Computed values

According to HSE06, the thorium protactinium oxide Th₄PaO₁₀ [I4/m] has a calculated minimum direct band gap of 2.26 eV.
According to r2SCAN, Cr4GeSe8 [F-43m] has a B0 of 54 GPa.
According to r2SCAN+rVV10, Sb8S3 [R-3m] has a shortest Sb–S distance of 2.73 Å and a shortest Sb–Sb distance of 2.87 Å.
According to r2SCAN, LaYCr2C3 [Cm] has a ρλ along the worst axis of 60.5 ×10⁻¹⁶ Ω m².
At the r2SCAN+rVV10 level, La₆S₅Sb [C2/m] shows a spectral reflectance R(λ) at 450 nm of 26 %, a spectral reflectance R(λ) at 550 nm of 15 %, a spectral reflectance R(λ) at 633 nm of 17 % and a spectral reflectance R(λ) at 650 nm of 24 %.
At the r2SCAN level, the thallium indium fluoride TlInF₆ [P3̄1c] shows an electron effective mass mn* (density of states) of 0.49 m_e, a conduction-band effective DOS at 300 K of 8.7e+18 per cm³, a gap to the next-higher conduction band of 1.33 eV, a hole eff. mass of 4.0 m_e, a density-of-states mass md* for holes of 11 m_e and a NV (300 K) of 9.1e+20 per cm³.
At the r2SCAN level, the calcium nickel arsenide CaNiAs [I4₁md] shows an unsigned quadrupole coupling constant (QCC) of Ni of 9.49 MHz, a highest Ni NQR frequency of 4.77 MHz, a Vzz(As) of 1.61 ×10²¹ V/m², an electric field gradient asymmetry η at the arsenic nucleus of 0.64, an unsigned quadrupole coupling constant (QCC) of As of 12.1 MHz and a highest As NQR frequency of 6.44 MHz.
According to r2SCAN+rVV10, the lithium thorium iodide Li₂ThI₆ [P3̄1c] has a ΔEf of -1.39 eV per atom.
At the r2SCAN level, Sr2RhPd4Sn3 [P-4m2] shows a Sn 5p PDOS per atom integrated over occupied states of 2.9 and a DOS-weighted average of E − EF over occupied Sn 5p states of -2.88 eV.
At the r2SCAN+U level, the manganese zirconium fluoride Mn₂ZrF₈ [I4̄] shows a stiffness matrix element C16 of -0.3 GPa.
According to r2SCAN, ditungsten trinitride [Cm] has a stiffness matrix element C44 of 172 GPa, a stiffness matrix element C55 of 181 GPa, a stiffness matrix element C66 of 208 GPa, a stiffness matrix element C15 of 8.3 GPa, a stiffness matrix element C25 of -1.0 GPa and a stiffness matrix element C35 of 2.9 GPa.
According to r2SCAN, Ca₈In₂Al intermetallic [Immm] has a mass per unit volume of 2.68 g/cm³.
According to r2SCAN, Mg4Ni2Sn5 [P2/m] has a Vzz(Ni) of -2.34 ×10²¹ V/m², an electric field gradient asymmetry η at the nickel nucleus of 0.05, an unsigned quadrupole coupling constant (QCC) of Ni of 9.16 MHz and a highest Ni NQR frequency of 4.58 MHz.
According to r2SCAN+rVV10, the zinc tin bromide ZnSnBr₄ [C2/c] has a calculated minimum direct band gap of 3.20 eV and a bandgap calculated with spin–orbit coupling (SOC) of 3.06 eV.
According to r2SCAN, Sr₂Mg₃Cu₂ intermetallic [C2/m] has a ρλ along the worst axis of 22.1 ×10⁻¹⁶ Ω m².
According to r2SCAN, LaInSn₂ intermetallic [P4/mmm] has an elastic shear modulus of 29.4 GPa, a modulus of elasticity in tension of 75.4 GPa, a Poisson's ratio of 0.28, a mass per unit volume of 7.43 g/cm³, a bulk modulus of 58.3 GPa and a universal elastic anisotropy (AU) of 0.41.
At the r2SCAN level, Y₂AgAu₃Al₄ intermetallic [P4̄m2] shows a CIELAB lightness L* of 74, an a* coordinate in CIELAB color space of 8, a CIE b* of 2 and a CIELAB chroma C* of 8.
According to r2SCAN+U+rVV10, the francium vanadium iodide Fr₂VI₆ [R3̄m] has a V atomic magnetic moment μ(V) of 1.98 μ_B and an I atomic magnetic moment μ(I) of -0.09 μ_B.
At the HSE06 level, the barium tantalum tungsten oxide Ba₂TaWO₆ [Fm3̄m] shows a calculated minimum direct band gap of 1.36 eV.
At the r2SCAN level, Hf₂NiIr intermetallic [P2₁/m] shows a spectral extent of optical hyperbolicity of 0.00 eV and an average interband contribution to Im(ε) in the 800–2500 nm range of 44.
At the r2SCAN level, Ni₂PtZn intermetallic [I4̄m2] shows a ΔEf of -0.26 eV per atom.
According to r2SCAN+rVV10, C₁₄H₁₃AgBF₄N₅ [P1̄] has a mh* (2° from c) of 9.2 m_e and a hole effective mass mh* at 4° from the (100) normal of 50 m_e.
At the r2SCAN level, ThCr2Si2-type As₂CeNi₂ shows an unsigned quadrupole coupling constant (QCC) of As of 113 MHz and a highest As NQR frequency of 56.7 MHz.
According to r2SCAN+rVV10, beta-gallium(II) sulfide has an unsigned quadrupole coupling constant (QCC) of S of 9.60 MHz and a highest S NQR frequency of 4.80 MHz.
According to r2SCAN, Zr₃Nb₂Sn₃ intermetallic [P6₃/mcm] has a bare conduction-electron plasma energy Ep of 2.36 eV, a lowest principal unscreened plasma frequency of 1.84 eV, an energy of the lowest-lying plasmon of 17.03 eV, a solar absorptance at zero transmittance of 47 %, a fraction of daylight transmitted by a 10-nm-thick film of 25 % and a spectral extent of optical hyperbolicity of 0.00 eV.
At the r2SCAN level, Y2Pd5Au [I4/mmm] shows a plasma energy ħω_p of 4.20 eV, a root-mean-square Fermi velocity of 8.10 ×10⁵ m/s, a ρλ of 23.5 ×10⁻¹⁶ Ω m², a min. plasma freq. of 4.19 eV, a ħω_p (max) of 4.23 eV and a ρλ product along the best axis of 23.3 ×10⁻¹⁶ Ω m².
At the HSE06 level, Cs2TaBr5Cl [I4mm] shows a largest sphere-integrated Ta moment magnitude of 0.54 μ_B.
According to HSE06, Ce₃CuS₇Si [P6₃] has a calculated E_gap of 2.61 eV.
At the r2SCAN level, Ge₂MgO₆Sn [C2/c] shows a Ge 4p PDOS per atom integrated over occupied states of 1.0, a mean energy of the filled germanium 4p states measured from the valence band edge of -5.61 eV, an O 2p PDOS per atom integrated over occupied states of 5.1 and a mean energy of the filled oxygen 2p states measured from the valence band edge of -3.93 eV.
According to r2SCAN+U, CoMnO₁₂P₄ [C2/c] has an electron effective mass mn* (density of states) of 21 m_e, a conduction-band effective DOS at 300 K of 2.4e+21 per cm³, an energy separation to the next conduction band of the same spin of 0.00 eV, a density-of-states mass md* for holes of 17 m_e, a NV (300 K) of 1.8e+21 per cm³ and a valence-band separation Ev1 − Ev2 within the VBM spin channel of 0.00 eV.
At the r2SCAN+U shifted to the HSE06 gap level, the cadmium nickel plutonium oxide CdNiPuO₆ [C2/c] shows a n at 589 nm along the indicatrix axis 16° from the crystallographic c axis of 2.40, an index of refraction at 18° to the a-axis for a wavelength of 589 nm of 2.70 and a RI at 589 nm (along b) of 2.88.
At the r2SCAN level, CaLaNiZn intermetallic [Amm2] shows a ratio of absorption cross-section to particle volume for a small sphere suspended in water at wavelengths of 400 to 700 nm of 21 μm²/μm³ and a ratio of absorption cross-section to particle volume for a small sphere suspended in water at wavelengths of 700 to 1350 nm of 5.6 μm²/μm³.